Simulation summary

| Formula | Symmetry | Theory | Density of electronic states at εF [per eV per atom] |
|---|---|---|---|
| Al3Cu2PdZr2Hf | Amm2 | r²SCAN | 0.41 |